{"compound": "the aqueous conversion of [ScCl(H2O)5]²⁺ (octahedral, singlet) to [ScCl(H2O)7]²⁺ (square antiprismatic, singlet)", "system": "balanced by liquid water", "method": "LC-ωPBE-D3(BJ)/SMD//B3LYP-D4 with no outer waters", "remark": "not checked against measurements", "standard free energy change ΔG° at 25 °C [kJ/mol]": 33.0}
{"compound": "amorphous ternary oxide containing indium and gallium in a mole ratio of 2 to 1", "system": "O atom (neighbours Ga at 1.80 Å (which has 4 O), Ga at 1.85 Å (4 O), In at 2.24 Å (6 O); 1.92 Å from the defect) at an O vacancy (charge +2; the missing O was bonded to 3 Ga; nearest metals Ga at 2.2 Å, Ga at 2.5 Å, Ga at 2.6 Å, Ga at 2.8 Å and Ga at 3.1 Å), broadening = 1 eV, energy calibrated to expt. ZnO peak", "method": "LAK with a full core hole on r2SCAN geometries", "remark": "such values missed their lab check; a learned potential made the glass; the structure isn't a minimum in HSE06", "O K-edge absorption onset at a cross section of 0.25 Mb [eV]": 532.18, "O K-edge absorption centroid position in the 528–548 eV window [eV]": 538.87, "position of the 1st of 4 absorption peaks at the O K edge [eV]": 533.8, "photon energy of O K-edge absorption peak 2 of 4 [eV]": 538.1, "energy of the 3rd of 4 absorption maxima at the oxygen K edge [eV]": 544.1, "E_peak (O K-edge XAS, peak 4 of 4) [eV]": 546.4}
{"compound": "hydroxylated monoclinic ZrO2(-111), with 4.5 bridging OH per nm²", "system": "reaction O-Ti(NMe2)3* + H2O → O-Ti(NMe2)2(OH)* + HNMe2 (co-reactant's ligand exchange; following O-H* + Ti(NMe2)4 → O-Ti(NMe2)3* + HNMe2; the grafted Ti is bonded to two O of the surface), 1.33 nm² cell", "method": "RPBE//r2SCAN+rVV10", "remark": "r2SCAN+rVV10 missed its lab check on barriers; a higher saddle may lie on the way; a lower path may exist; the barrier may be largely the molecule's release from another site", "E(TS) − E(adsorbed reactants) [eV]": 1.34, "barrier height measured from the separated reactants [eV]": 0.85, "activation barrier for the reverse reaction, starting from the adsorbed products [eV]": 0.55}
{"compound": "(101)-oriented α-cristobalite SiO2 with a single-silanol surface concentration of 4.9 × 10¹⁴ cm⁻²", "system": "In atom (in C4H10InO3; bonded to O and C, and to 2 O of the surface) of the adsorbed product of the step O-InEt2* + O3 → O-InEt(OOOEt)* (earlier: InEt3 binds at O-H and loses Et as C2H6), 0.61 nm⁻² coverage", "method": "r2SCAN ΔSCF on r2SCAN+rVV10 geometries", "remark": "not checked against measurements; the product may have lower forms", "core-level In 3d5/2 binding-energy shift (relative to In bonded to 3 C in gaseous InEt3) [eV]": 0.79, "initial-state part of the In 3d5/2 shift (relative to In bonded to 3 C in gaseous InEt3) [eV]": 1.20, "final-state (screening) part of the In 3d5/2 shift (relative to In bonded to 3 C in gaseous InEt3) [eV]": -0.41}
{"compound": "lone F adatom on an octahedrally coordinated (1T) ZrS2 monolayer", "method": "transition-state theory on HSE06//r2SCAN+rVV10 with r2SCAN+rVV10's prefactor", "remark": "the same calculation in r2SCAN+rVV10 missed its lab check on barriers; the program warned about an electronic state; may depend on the cell and k-mesh", "surface-diffusion hop rate per path, lowest-barrier direction, 25 °C [s⁻¹]": 0.51, "surface-diffusion hop rate per path, lowest-barrier direction, 100 °C [s⁻¹]": 200, "surface-diffusion hop rate per path, lowest-barrier direction, 250 °C [s⁻¹]": 190000, "surface-diffusion hop rate per path, lowest-barrier direction, 400 °C [s⁻¹]": 8.1e+06}
{"compound": "reaction dmap* → CH3CHCH2N(CH3)CH3* + O* on Al-terminated Ni2Al3(10-11)", "system": "dmap: 1-dimethylamino-2-propoxide", "method": "optB88-vdW//rev-vdW-DF2", "remark": "not checked against measurements", "reaction energy relative to isolated adsorbed species, without coadsorbate interactions [eV]": -1.67}
{"compound": "atomic oxygen adsorbed on the Ru(10-15) surface with 1.8 preadsorbed acetylacetonate ligands per nm²", "system": "1.69 nm² cell, acac: acetylacetonate", "method": "rev-vdW-DF2", "shortest O–Ru bond length between adsorbate and surface [Å]": 1.89}
{"compound": "rutile TiO2", "system": "W replacing Ti, charge 0, spin 1, about Cs symmetry, nucleus: Ti with 6 O at 1.88 to 2.01 Å, 2.89 Å from the atom with the most spin", "method": "r2SCAN on HSE06 geometries", "remark": "not checked against measurements", "⁴⁷Ti quadrupolar coupling constant [MHz]": 20.6}